Simulation summary

r2SCAN run on YPt2Al2 [P4/nmm] finished: mean Y Bader volume = 15.4 Å^3, mean Pt Bader volume = 30.9 Å^3, mean Al Bader volume = 6.8 Å^3
r2SCAN run on HfMg2Ti [R3m, No. 160] finished: mean Mg Bader volume = 16.1 Å^3, mean Hf Bader volume = 30.8 Å^3, mean Ti Bader volume = 21.5 Å^3
r²SCAN+rVV10 run on Ba2RhSb [Amm2] finished: mean Ba Bader volume = 30.7 Å^3, mean Rh Bader volume = 33.6 Å^3, mean Sb Bader volume = 38.7 Å^3
r2SCAN run on IK2Na2O6 [C2/m, No. 12] finished: mean K Bader volume = 19.6 Å^3, mean Na Bader volume = 8.4 Å^3, mean I Bader volume = 8.4 Å^3, mean O Bader volume = 17.2 Å^3
r2SCAN run on Ba2Ga5Ge3 [P-4m2] finished: mean Ba Bader volume = 26.2 Å^3, mean Ga Bader volume = 21.4 Å^3, mean Ge Bader volume = 23.3 Å^3
r²SCAN+rVV10 run on Ir2La2Te [P63/mmc, No. 194] finished: mean La Bader volume = 22.3 Å^3, mean Ir Bader volume = 24.1 Å^3, mean Te Bader volume = 43.9 Å^3
r²SCAN+rVV10 run on C11H9Cl2N3O4 [P-1, No. 2] finished: mean C Bader volume = 8.6 Å^3, mean H Bader volume = 4.6 Å^3, mean O Bader volume = 16.5 Å^3, mean N Bader volume = 16.6 Å^3, mean Cl Bader volume = 27.3 Å^3
r2SCAN run on YPd2CuAl4 [R-3m] finished: mean Y Bader volume = 17.3 Å^3, mean Pd Bader volume = 27.9 Å^3, mean Cu Bader volume = 16.8 Å^3, mean Al Bader volume = 11.0 Å^3
r2SCAN run on Ca2Mg6Zn [C2/m, No. 12] finished: mean Ca Bader volume = 17.5 Å^3, mean Mg Bader volume = 24.2 Å^3, mean Zn Bader volume = 49.5 Å^3
r2SCAN run on Ba2O2Sb2Zn3 [I4/mmm, No. 139] finished: mean Ba Bader volume = 24.5 Å^3, mean Zn Bader volume = 15.0 Å^3, mean Sb Bader volume = 35.2 Å^3, mean O Bader volume = 14.3 Å^3
r2SCAN run on Ti3Ni2 [Pmmm] finished: mean Ti Bader volume = 12.3 Å^3, mean Ni Bader volume = 16.8 Å^3
r2SCAN run on Ga2Mo3Ti3 [R32, No. 155] finished: mean Ti Bader volume = 10.7 Å^3, mean Mo Bader volume = 19.0 Å^3, mean Ga Bader volume = 17.4 Å^3
r²SCAN+rVV10 run on AuFrI3 [I4/mmm, No. 139] finished: mean Fr Bader volume = 45.5 Å^3, mean Au Bader volume = 23.3 Å^3, mean I Bader volume = 45.4 Å^3
r²SCAN+rVV10 run on Y8GeAs3Te3 [R-3m] finished: mean Y Bader volume = 19.4 Å^3, mean Ge Bader volume = 34.6 Å^3, mean As Bader volume = 35.0 Å^3, mean Te Bader volume = 41.2 Å^3
r2SCAN run on CoCuHf2 [Fm-3m, No. 225] finished: mean Hf Bader volume = 14.7 Å^3, mean Co Bader volume = 18.7 Å^3, mean Cu Bader volume = 17.2 Å^3
r2SCAN run on FeInNNi2 [P4/mmm, No. 123] finished: mean Fe Bader volume = 10.7 Å^3, mean Ni Bader volume = 11.1 Å^3, mean In Bader volume = 16.3 Å^3, mean N Bader volume = 8.4 Å^3
r2SCAN run on CaCu9Sc2 [R-3m, No. 166] finished: mean Ca Bader volume = 12.8 Å^3, mean Sc Bader volume = 11.7 Å^3, mean Cu Bader volume = 15.5 Å^3
r²SCAN+U run on AgCeF6Mn [P-31c, No. 163] finished: mean Ag Bader volume = 21.0 Å^3, mean Ce Bader volume = 19.1 Å^3, mean Mn Bader volume = 10.2 Å^3, mean F Bader volume = 15.3 Å^3
r2SCAN run on U2Mo3Si4 [P21/c] finished: mean U Bader volume = 19.5 Å^3, mean Mo Bader volume = 16.1 Å^3, mean Si Bader volume = 16.1 Å^3
r2SCAN run on Rh5Ti6Zn [C2/m, No. 12] finished: mean Ti Bader volume = 10.0 Å^3, mean Rh Bader volume = 20.6 Å^3, mean Zn Bader volume = 15.7 Å^3
r2SCAN run on BiClMoO4 [C2/m, No. 12] finished: mean Bi Bader volume = 17.8 Å^3, mean Mo Bader volume = 11.1 Å^3, mean O Bader volume = 17.0 Å^3, mean Cl Bader volume = 31.6 Å^3
r2SCAN run on WFeB2 [Amm2] finished: mean W Bader volume = 12.6 Å^3, mean Fe Bader volume = 9.2 Å^3, mean B Bader volume = 7.8 Å^3
r²SCAN+rVV10 run on RbEuBr3 [I4/mcm] finished: mean Rb Bader volume = 32.3 Å^3, mean Eu Bader volume = 20.6 Å^3, mean Br Bader volume = 44.3 Å^3
r²SCAN+rVV10 run on Bi3Ge2La6Te [C2/m, No. 12] finished: mean La Bader volume = 24.9 Å^3, mean Ge Bader volume = 39.3 Å^3, mean Bi Bader volume = 45.7 Å^3, mean Te Bader volume = 42.5 Å^3